LaInO3 (space group P63/mmc) by HSE06 → enthalpy of formation -2.59 eV atom⁻¹
Se<sub>4</sub>TeZr (space group C2/m, #12), sheet, 1L by rVV10 → enthalpy of formation -0.52 eV atom⁻¹
BaZn2Ge2O7 (space group Cmcm) by PBEsol → enthalpy of formation -1.93 eV atom⁻¹
AlAs<sub>2</sub>GaIn<sub>4</sub>Sb<sub>4</sub> (space group C222, #21) by PBEsol → enthalpy of formation 0.01 eV atom⁻¹
Ga<sub>2</sub>InN<sub>3</sub> (space group Pmn2<sub>1</sub>, #31) by PET-MAD-S 1.6+D3(BJ) (machine-learned potential) → enthalpy of formation -0.49 eV atom⁻¹
Cd<sub>3</sub>Hg<sub>2</sub>S<sub>2</sub>Te<sub>3</sub> (space group R3m, #160) by r²SCAN+D3(BJ) → enthalpy of formation -0.44 eV atom⁻¹
O<sub>4</sub>SiZn<sub>2</sub>-V by HSE06 → enthalpy of formation -2.06 eV atom⁻¹ [experiment: O4SiZn2 (R-3): formation enthalpy -1636.7 kJ/mol, or -2.4233 eV/atom (298 K)]
BaHf<sub>2</sub>PbS<sub>8</sub>Sr<sub>2</sub> (space group Amm2, #38) by HSE06 → enthalpy of formation -1.76 eV atom⁻¹
BaCaPt (space group P4/nmm, #129) by HSE06 (remark: doubtful: it includes the strain energy of another functional's geometry) → enthalpy of formation -0.69 eV atom⁻¹
Rb2H2Te (space group C2/c) by LDA (remark: doubtful: it includes the strain energy of another functional's geometry) → enthalpy of formation -0.67 eV atom⁻¹
ClNdTe (space group P4/nmm, #129) by PET-OMat-S (machine-learned potential) → enthalpy of formation -1.93 eV atom⁻¹
Fe<sub>3</sub>In (space group P6<sub>3</sub>/mmc, #194) by r2SCAN → enthalpy of formation 0.09 eV atom⁻¹